When an O atom (bonded to 1 Ga and 2 Zn; 2.74 Å from the defect) at an O vacancy holding one H (charge -1; as H on metal; the missing O was bonded to 1 In and 3 Zn; nearest metals Zn at 1.7 Å, In at 2.0 Å, Zn at 2.3 Å, Zn at 3.1 Å and Zn at 3.2 Å) in low-density amorphous InGaZnO4 (4.75 g/cm³) is calculated with r²SCAN (remark: such values missed their lab check; a learned potential made the glass; it may ionize in a larger cell; metals trap two of the electrons, and in HSE06 such forms are almost never as stable as charge +1), the C_Q(¹⁷O) is 5.52 MHz and the quadrupole asymmetry parameter η is 0.48.